DFT results

O interstitial near the amorphous HfO2/amorphous Al2O3 interface, 0.9 Å deep in the amorphous Al2O3 measured from interface #2, number of bonds: 2 to O for charge +2 e, 2 to Al and 2 to Hf for charge -2 e by HSE06 (remark: one site in one model; includes a wider rearrangement of the stack; the defect moves or rebonds away from this site; not converged with the cell's size; this method missed its lab check) → effective Hubbard correlation energy U of the defect at charge -1 -0.52 eV
polar orthorhombic (Pca21) Hf0.5Zr0.5O2 with La on 3.12% of the cation sites and P on 3.12% of the cation sites, stress-free, one quasi-random Hf15Zr15LaPO64 cell, single domain, axis 1 the long one and 3 along the polarization as counted from fluorite by PBEsol (remark: not checked against measurements) → piezoelectric charge coefficient (d33) -1.7 pm/V, piezoelectric charge coefficient (d31) -3.4 pm/V, piezoelectric charge coefficient (d32) -2.1 pm/V, piezoelectric charge coefficient (d15) -1.9 pm/V, piezoelectric charge coefficient (d24) 9.4 pm/V, d33,f (clamped film, along c) -3.64 pm/V
cubic boron monophosphide, Ba_B by r2SCAN with HSE06 band edges (remark: a further charge may be stable; this method missed its lab check) → maximum stable charge state, q_max 1 e, lowest stable defect charge state -1 e
Ni(dmap)2 adsorbed on Al/Ni-terminated NiAl(110) precovered with 1.8 dmap per nm², 1.64 nm² cell, dmap: 1-dimethylamino-2-propoxide by rev-vdW-DF2 (remark: this method missed its lab check on clean surfaces; the search may have missed a lower arrangement of the layer; the clean surface was searched harder than the layer; it binds differently on the clean surface) → E_ads − E_ads(clean surface), positive if weaker 1.28 eV